DFT results

According to SevenNet-0 (machine-learned potential), a neutral Ge vacancy (next to 4 Si) in SnSi2Ge3 [I-4m2] (54-atom cell, from the pure elements) has an E_form of 2.32 eV.